Calculated properties

Task: estimate the optB88-vdW//rev-vdW-DF2 result for the reaction SiH2OH* → SiHOH* + H* on Mo(321) (remark: not checked against measurements).
Answer: Δ$_{r}$E for separately adsorbed species -0.40 eV

Task: estimate the RPBE//rev-vdW-DF2 result for the reaction Ru(C2H5)Cp(CO)* → Ru(C2H5)(CO)* + (Cp)* on Ru(10-11) (remark: this method puts whole depositions too far uphill; a bond is so stretched that an adsorbate may be little more than its pieces).
Answer: Δ$_{r}$E for separately adsorbed species -0.26 eV

Task: estimate the optB88-vdW//rev-vdW-DF2 result for F–Si bond scission of SiF* to F* + Si* over Rh(211) (remark: not checked against measurements).
Answer: Δ$_{r}$E for separately adsorbed species 1.00 eV

Task: estimate the PBE0-D3(BJ) on r2SCAN+rVV10 geometries result for the reaction Si-O + H2 → Si-H + H-O of one molecule with one Si-O bond in amorphous SiO2 (at one 1.65 Å bond picked for a low transition state, with the attacked Si bonded to 4 O, and the leaving O to 2 Si at an angle of 157° to the bond) (remark: the same calculation in r2SCAN+rVV10 missed its lab check on reaction energies; a learned potential made the glass).
Answer: product-state energy with the free molecule plus empty glass as the zero of energy (negative = more stable) 0.15 eV

Task: estimate the rev-vdW-DF2//r2SCAN+rVV10 result for the reaction Hacac → acac* + H* (by O-H scission; Hacac = acetylacetone (enol)) on bare C54-TiSi2(001) (1.57 nm² cell) (remark: not checked against measurements; other bonds change too; the slab has a lower form).
Answer: ΔE$_{rxn}$ (separated reactants → adsorbed products, surface annealed) -2.87 eV